Calculated properties

According to PBEsol ΔSCF on r2SCAN+rVV10 geometries, a surface O atom (bonded to 2 H and Hf; donating an H bond to O; 0.1 Å above the adsorbate-free surface's top heavy atom) beside reacted SF4 (split into F3S (on O) and F (on Hf)) on hydroxylated monoclinic HfO2(-111), with 2.3 terminal OH and 2.3 bridging OH per nm² (coverage 0.76 per nm²) (remark: its lab check passed, but had no case like this; other products may be lower) has an O 1s binding energy (referenced to the vacuum level of the adsorbate-free surface, calibrated to one measured line) of 538.80 eV and an O 1s relative binding energy (substrate line set to zero) of 3.45 eV. According to r2SCAN+rVV10, polar orthorhombic (Pca21) ZrO2 with Mg on 6.25% of the cation sites and Nb on 12.5% of the cation sites (stress-free, one SQS (Zr26Nb4Mg2O64), homogeneous switching, polar layers become spacers and spacers become polar) has a mean anion displacement relative to the cations of 0.552 Å and a path-averaged effective charge of an anion of -1.99 e. At the r2SCAN level, Co_Mo in molybdenum disilicide in No. 139 shows a QTAIM atomic charge q(Co) of -0.03 e, a Co magnetic moment of 1.38 Bohr magnetons, a relaxation volume of -3.1 Å³, a d_min(Co-Si) of 2.58 Å and a d_min(Co-Mo) of 3.19 Å. According to DD-r2SCAN, Os_Ga in gallium phosphide (spin magnetic moments of 0 and 1 μB in charge states +1 and 0, respectively) has a configuration coordinate displacement ΔQ for the +1/0 transition of 2.03 amu^½ Å and a largest shift in atomic position between the relaxed +1 and 0 charge states of 0.12 Å. At the rev-vdW-DF2 level, the reaction HfH(NH2)CpCl* → HfH(NH2)(Cp)* + Cl* on Hf/N-terminated HfN(100) (remark: this method missed its lab check) shows a forward activation barrier from the adsorbed reactant of 0.38 eV. At the ωB97M-V//r2SCAN+rVV10 level, OH on α-quartz SiO2(0001) with 9.7 F per nm² (coverage 0.70 × 10¹⁴ cm⁻², molecular state) (remark: not checked against measurements) shows an adsorption energy (negative if bound) of -0.23 eV. At the DD-PBE0 on HSE06 geometries level, the Ge_Al–Hf_Al pair in α-alumina in No. 167 (charge +1, spin 1/2, about C3 symmetry, nucleus: Al with 6 O at 1.83 to 2.05 Å, 2.92 Å from the atom with the most spin, mean of 3 alike) (remark: this charge is never the stable one; the isotropic part lacks core polarization) shows an a_iso(²⁷Al) of -4.31 MHz and a ²⁷Al anisotropic hyperfine constant b (A∥ = a + 2b) of 0.49 MHz. According to harmonic transition-state theory on rev-vdW-DF2, cyclo[CH2CH2CHCHCH2CHCHCH](ads) + O(ads) → cyclo[CCH2CH2CHCHCHCH2CH](ads) + OH(ads) on Ir(100) (remark: this method missed its lab check on barriers) has a log10(kf/s⁻¹) at 200 °C, per site at unit coverages of 7.1, a log10(kf/s⁻¹) at 300 °C, per site at unit coverages of 8.1, a log10(kf/s⁻¹) at 400 °C, per site at unit coverages of 8.8 and a log10 of the backward rate constant in site⁻¹ s⁻¹ at 300 °C and unit coverages of 6.5.